{"formula": "AgCu7", "sg": "Fm-3m, #225", "xc": "DFT-r2SCAN", "real permittivity ε′ at 633 nm": -10, "ε2 at 633 nm": 7.5}
{"formula": "SnZn5Ir6", "sg": "Immm, #71", "xc": "DFT-r2SCAN", "real permittivity ε′ at 633 nm": 1.8, "ε2 at 633 nm": 12}
{"formula": "Al2Ga2AgY", "sg": "P-3m1, #164", "xc": "DFT-r2SCAN", "real permittivity ε′ at 633 nm": -1.8, "ε2 at 633 nm": 27}
{"formula": "Al5Ti3", "sg": "Pmmm, #47", "xc": "DFT-r2SCAN", "real permittivity ε′ at 633 nm": -0.35, "ε2 at 633 nm": 21}
{"formula": "Mo3Te2S4", "sg": "P3m1", "xc": "r²SCAN+rVV10", "real permittivity ε′ at 633 nm": 17, "ε2 at 633 nm": 9.1}
{"formula": "Nb6PtSb", "sg": "Pm-3", "xc": "DFT-r2SCAN", "real permittivity ε′ at 633 nm": -7.4, "ε2 at 633 nm": 36}
{"formula": "SnAs2Te4", "sg": "Cmcm, #63", "xc": "r²SCAN+rVV10", "real permittivity ε′ at 633 nm": -10, "ε2 at 633 nm": 41}
{"formula": "Mo4WSi3", "sg": "I4/mcm, #140", "xc": "DFT-r2SCAN", "real permittivity ε′ at 633 nm": 0.88, "ε2 at 633 nm": 20}